{"compound": "free-standing (001) slab of antipolar orthorhombic (Pbca) HfO2 with 6 cation layers", "system": "2 adsorbed H2O per face per 52 Å² surface unit cell, indices based on a 10.0 × 5.2 × 5.0 Å unit cell", "method": "one-shot HSE06 on r2SCAN+rVV10 orbitals and geometries", "remark": "this method missed its lab check; sensitive to the arrangement of H; the k-mesh can miss a band edge", "bulk-based ionization potential (IP) of the surface with higher E_vac [eV]": 8.28, "bulk-based ionization potential (IP) of the surface with lower E_vac [eV]": 7.88}
{"compound": "Pca2_1 Hf0.5Zr0.5O2 (101) slab in vacuum (8 cation layers)", "system": "polar axis: c, ordering: alternate Hf/Zr planes, surface substitution: O → NH, count on each face: 3 per 37 Å² cell", "method": "one-shot HSE06 on r2SCAN+rVV10 orbitals and geometries", "remark": "not checked against measurements; it may have no barrier to the lower form; sensitive to the arrangement of H; only metastable; the k-mesh can miss a band edge", "ionization energy (IE) of the surface toward which the polarization points [eV]": 3.77, "ionization energy (IE) at the face with negative polarization charge [eV]": 5.60, "electron affinity χ of the positively poled surface [eV]": 0.85, "depth of the conduction band minimum below the vacuum level of the negative polar face [eV]": 2.69, "calculated bandgap (counting any surface states) [eV]": 2.9}
{"compound": "a free-standing (001) film of 8 cation layers cut from polar orthorhombic (Pca21) ZrO2", "system": "polar axis c, with 2 H2O taken up on each face and 1 × (H⁺ taken off on the positive face and H⁺ added on the negative face) per 27 Å² cell", "method": "one-shot HSE06 on r2SCAN+rVV10 orbitals and geometries", "remark": "this method missed its lab check; sensitive to the arrangement of H; the k-mesh can miss a band edge", "ionisation energy from the bulk band edge (polarisation's positive face) [eV]": 6.85, "IP (bulk VBM, P⁻ surface) [eV]": 6.19}